Formula, Case, Functional, Remark, Result
hydroxylated monoclinic ZrO2(-111) surface (4.5 bridging OH/nm²), "O atom (in Cl2HHfO; bonded to H and Hf, and to Zr of the surface) of the adsorbed product of the step O-HfCl3* + H2O → O-HfCl2(OH)* + HCl (earlier: HfCl4 binds at O-H and loses Cl as HCl), coverage 0.75 × 10¹⁴ cm⁻²", r2SCAN ΔSCF on r2SCAN+rVV10 geometries, "its lab check passed, but had no case like this; the product may have lower forms", "BE(O 1s) relative to E_vac of the surface prior to adsorption (single-line experimental calibration) 535.95 eV; O 1s chemical shift referenced to the substrate's own O 1s line 1.29 eV; O 1s core-level shift excluding final-state screening, relative to the same line of the substrate 0.22 eV; final-state relaxation term in BE(O 1s) − BE(substrate O 1s) 1.07 eV"
α-cristobalite SiO2(101) surface with 4.9 single silanol groups per nm², "O atom (in C3H8ClOSi; bonded to H and Si; accepting an H bond from O, donating an H bond to O) of the adsorbed product of the step O-Si(nPr)Cl2* + H2O → O-Si(nPr)Cl(OH)* + HCl (earlier: Si(nPr)Cl3 binds at O-H and loses Cl as HCl), coverage 0.61 × 10¹⁴ cm⁻²", HSE06 ΔSCF on r2SCAN+rVV10 geometries, "its lab check passed, but had no case like this; the product may have lower forms", BE(O 1s) relative to E_vac of the surface prior to adsorption (single-line experimental calibration) 538.25 eV; O 1s chemical shift referenced to the substrate's own O 1s line 0.29 eV